SrGaSb (space group P3m1); LDA; calculated lowest direct bandgap 0.660 eV
Sc$_{3}$InN$_{4}$ (space group Pm$\bar{3}$m), [111] axis strained by -3%, remaining dimensions unchanged; HSE06; calculated lowest direct bandgap 1.595 eV
SrMgTi$_{2}$SnO$_{8}$ (space group Cm); HSE06; calculated lowest direct bandgap 4.804 eV
Ga2S2Te (space group Cc), +3% uniaxial strain along [100], other dimensions held; GW (G0W0 from PBEsol); calculated lowest direct bandgap 2.755 eV
BaSr3Te4 (space group Pm-3m); vdW-DF-cx; calculated lowest direct bandgap 1.601 eV
CaSn$_{2}$S$_{3}$ (space group I4/mmm); mTASK (remark: doubtful); calculated lowest direct bandgap 0.814 eV
BaFCl (space group P4/nmm); GW (G0W0 from HSE06); calculated lowest direct bandgap 8.540 eV
KN2P (space group #227); PBEsol0; calculated lowest direct bandgap 4.493 eV